| crystal | case | theory | Sc IAO atomic charge [e] | fluorine ligand partial charge from intrinsic atomic orbital analysis [e] | average IAO charge per water ligand [e] | intrinsic atomic orbital (IAO) charge of the most positive hydrogen [e] |
|---|---|---|---|---|---|---|
| ScF(H2O)5²⁺ (aq) | singlet with an octahedral ligand arrangement | ωB97M-V/SMD//B3LYP-D4 with no outer waters | 1.53 | -0.57 | 0.21 | 0.451 |